DFT results

monoclinic HfO2 [P21/c], Al on Hf's site next to W on Hf's site, charge -1, spin 1, about C1 symmetry, nucleus: O with 1 W at 2.14 Å and 3 Hf at 2.15 to 2.26 Å, 2.14 Å from the atom with the most spin | HSE06 hybrid DFT | ¹⁷O principal hyperfine coupling constant (smallest in magnitude): 0.29 MHz | ¹⁷O principal hyperfine coupling constant (middle by magnitude): -3.59 MHz | oxygen-17 hyperfine interaction tensor eigenvalue farthest from zero: 5.25 MHz | core-polarization contribution to the ¹⁷O isotropic hyperfine coupling constant: 1.71 MHz
beta-Ga2O3 [C2/m], C on O's site next to Zn on Ga's site, charge 0, spin 1/2, on the Ga site with 4 O at a mean 1.84 Å and the O site with 3 Ga at a mean 1.87 Å, about C1 symmetry, nucleus: O with 1 C at 1.46 Å and 2 Ga at 2.00 Å, 1.46 Å from the atom with the most spin | HSE06 hybrid DFT | ¹⁷O principal hyperfine coupling constant (smallest in magnitude): 1.83 MHz | ¹⁷O principal hyperfine coupling constant (middle by magnitude): 3.62 MHz | oxygen-17 hyperfine interaction tensor eigenvalue farthest from zero: -30.2 MHz | core-polarization contribution to the ¹⁷O isotropic hyperfine coupling constant: 7.28 MHz
alpha-quartz SiO2 [P3221], Zr on Si's site next to interstitial Li, charge 0, spin 1/2, about C2 symmetry, nucleus: O with 1 Si at 1.58 Å, 1 Li at 1.82 Å and 1 Zr at 2.08 Å, 2.08 Å from the atom with the most spin, mean of 2 alike | HSE06 hybrid DFT | ¹⁷O principal hyperfine coupling constant (smallest in magnitude): -1.01 MHz | ¹⁷O principal hyperfine coupling constant (middle by magnitude): -2.08 MHz | oxygen-17 hyperfine interaction tensor eigenvalue farthest from zero: -14.8 MHz | core-polarization contribution to the ¹⁷O isotropic hyperfine coupling constant: 2.50 MHz
baddeleyite (zirconium(IV) oxide), defect pair of a germanium-for-zirconium substitution and a carbon-for-oxygen substitution (Ge_Zr–C_O), charge -1, spin 1/2, on the O site with 4 Zr at a mean 2.21 Å, about C1 symmetry, nucleus: O with 3 Zr at 2.05 to 2.17 Å, 3.09 Å from the atom with the most spin | HSE06 hybrid DFT (remark: this charge is never the stable one) | ¹⁷O principal hyperfine coupling constant (smallest in magnitude): -3.22 MHz | ¹⁷O principal hyperfine coupling constant (middle by magnitude): -3.30 MHz | oxygen-17 hyperfine interaction tensor eigenvalue farthest from zero: -13.1 MHz | core-polarization contribution to the ¹⁷O isotropic hyperfine coupling constant: 2.53 MHz
MgO [Fm-3m], Na on Mg's site next to Ti on Mg's site, charge -1, spin 1, about C2v symmetry, nucleus: O with 5 Mg at 2.03 to 2.10 Å and 1 Ti at 2.20 Å, 2.2 Å from the atom with the most spin, mean of 2 alike | HSE06 hybrid DFT | ¹⁷O principal hyperfine coupling constant (smallest in magnitude): -0.36 MHz | ¹⁷O principal hyperfine coupling constant (middle by magnitude): -0.61 MHz | oxygen-17 hyperfine interaction tensor eigenvalue farthest from zero: 4.65 MHz | core-polarization contribution to the ¹⁷O isotropic hyperfine coupling constant: 1.57 MHz
sapphire (aluminum(III) oxide), defect pair of hydrogen in an interstitial position and a zinc-for-aluminum substitution (H_i–Zn_Al), charge -1, spin 1/2, about C3 symmetry, nucleus: O with 4 Al at 1.82 to 2.03 Å, 4.27 Å from the atom with the most spin, mean of 3 alike | HSE06 hybrid DFT (remark: this charge is never the stable one) | ¹⁷O principal hyperfine coupling constant (smallest in magnitude): -1.60 MHz | ¹⁷O principal hyperfine coupling constant (middle by magnitude): -1.64 MHz | oxygen-17 hyperfine interaction tensor eigenvalue farthest from zero: -2.96 MHz | core-polarization contribution to the ¹⁷O isotropic hyperfine coupling constant: 0.24 MHz
B4 zinc monoxide, defect pair of a nitrogen-for-oxygen substitution and a silver-for-zinc substitution (N_O–Ag_Zn), charge +1, spin 1/2, about Cs symmetry, nucleus: O with 4 Zn at 1.95 to 1.99 Å, 4.78 Å from the atom with the most spin, mean of 2 alike | HSE06 hybrid DFT (remark: this charge is never the stable one; the ground state is unsure) | ¹⁷O principal hyperfine coupling constant (smallest in magnitude): 5.00 MHz | ¹⁷O principal hyperfine coupling constant (middle by magnitude): 5.13 MHz | oxygen-17 hyperfine interaction tensor eigenvalue farthest from zero: 12.4 MHz | core-polarization contribution to the ¹⁷O isotropic hyperfine coupling constant: -1.98 MHz
α-quartz GeO2 [P3121], Hf on Ge's site next to interstitial H, charge 0, spin 1/2, about C1 symmetry, nucleus: O with 2 Ge at 1.73 to 1.76 Å, 1.76 Å from the atom with the most spin | HSE06 hybrid DFT (remark: this charge is never the stable one) | ¹⁷O principal hyperfine coupling constant (smallest in magnitude): -21.9 MHz | ¹⁷O principal hyperfine coupling constant (middle by magnitude): -22.6 MHz | oxygen-17 hyperfine interaction tensor eigenvalue farthest from zero: -49.6 MHz | core-polarization contribution to the ¹⁷O isotropic hyperfine coupling constant: 6.86 MHz
ordered Hf0.5Zr0.5O2 [Pc], defect pair of a carbon-for-oxygen substitution and an aluminum-for-hafnium substitution (C_O–Al_Hf), polar orthorhombic phase, Hf and Zr in alternate (001) planes, charge 0, spin 1/2, on the O site with 2 Hf and 1 Zr at a mean 2.11 Å, about C1 symmetry, nucleus: O with 2 Zr at 2.03 to 2.15 Å and 1 Hf at 2.07 Å, 2.74 Å from the atom with the most spin | HSE06 hybrid DFT | ¹⁷O principal hyperfine coupling constant (smallest in magnitude): -6.21 MHz | ¹⁷O principal hyperfine coupling constant (middle by magnitude): -6.38 MHz | oxygen-17 hyperfine interaction tensor eigenvalue farthest from zero: -19.6 MHz | core-polarization contribution to the ¹⁷O isotropic hyperfine coupling constant: 3.45 MHz
A-type lanthanum sesquioxide, defect pair of the lanthanum vacancy and a germanium-for-lanthanum substitution (V_La–Ge_La), charge -1, spin 1/2, about C1 symmetry, nucleus: O with 5 La at 2.59 to 2.88 Å and 3 O at 2.66 to 2.97 Å, with the most spin | HSE06 hybrid DFT (remark: this charge is never the stable one) | ¹⁷O principal hyperfine coupling constant (smallest in magnitude): 77.4 MHz | ¹⁷O principal hyperfine coupling constant (middle by magnitude): 77.9 MHz | oxygen-17 hyperfine interaction tensor eigenvalue farthest from zero: -291 MHz | core-polarization contribution to the ¹⁷O isotropic hyperfine coupling constant: 106 MHz
zircon-type hafnium(IV) silicate, defect pair of a lanthanum-for-hafnium substitution and a lanthanum-for-hafnium substitution (La_Hf–La_Hf), charge 0, spin 1, about C1 symmetry, nucleus: O with 1 Si at 1.65 Å and 2 Hf at 2.17 to 2.29 Å, 2.26 Å from the atom with the most spin | HSE06 hybrid DFT (remark: the defect's images may have set the spin's place) | ¹⁷O principal hyperfine coupling constant (smallest in magnitude): 0.88 MHz | ¹⁷O principal hyperfine coupling constant (middle by magnitude): 1.54 MHz | oxygen-17 hyperfine interaction tensor eigenvalue farthest from zero: -79.6 MHz | core-polarization contribution to the ¹⁷O isotropic hyperfine coupling constant: 22.7 MHz
rutile (titanium(IV) oxide), technetium-for-titanium substitution (Tc_Ti), charge +1, spin 1, about C2 symmetry, nucleus: O with 2 Ti at 1.95 to 1.96 Å and 1 Tc at 1.99 Å, 1.99 Å from the atom with the most spin, mean of 2 alike | HSE06 hybrid DFT | ¹⁷O principal hyperfine coupling constant (smallest in magnitude): -3.03 MHz | ¹⁷O principal hyperfine coupling constant (middle by magnitude): 6.21 MHz | oxygen-17 hyperfine interaction tensor eigenvalue farthest from zero: -7.29 MHz | core-polarization contribution to the ¹⁷O isotropic hyperfine coupling constant: 4.81 MHz
cubic yttrium sesquioxide [Ia-3], titanium-for-yttrium substitution (Ti_Y), charge +2, spin 1/2, on the Y site with 6 O at a mean 2.28 Å, about C1 symmetry, nucleus: O with 1 Ti at 1.90 Å and 3 Y at 2.40 to 2.54 Å, 2.83 Å from the atom with the most spin | HSE06 hybrid DFT | ¹⁷O principal hyperfine coupling constant (smallest in magnitude): 0.79 MHz | ¹⁷O principal hyperfine coupling constant (middle by magnitude): 0.85 MHz | oxygen-17 hyperfine interaction tensor eigenvalue farthest from zero: -24.9 MHz | core-polarization contribution to the ¹⁷O isotropic hyperfine coupling constant: 7.36 MHz